r²SCAN gives InP [F-43m] (under a constant hydrostatic tension of 2 GPa, in tension along [100], other stresses relaxed, stress and strain counted from the hydrostatic state) a separation of the indium–phosphorus neighbours most extended by the load at 0% applied tensile strain of 2.584 angstrom, a separation of the indium–phosphorus neighbours most extended by the load at 1% applied tensile strain of 2.588 angstrom, a separation of the indium–phosphorus neighbours most extended by the load at 2.5% applied tensile strain of 2.593 angstrom, a separation of the indium–phosphorus neighbours most extended by the load at 5% applied tensile strain of 2.603 angstrom, a separation of the indium–phosphorus neighbours most extended by the load at 7.5% applied tensile strain of 2.614 angstrom and a separation of the indium–phosphorus neighbours most extended by the load at 10% applied tensile strain of 2.627 angstrom.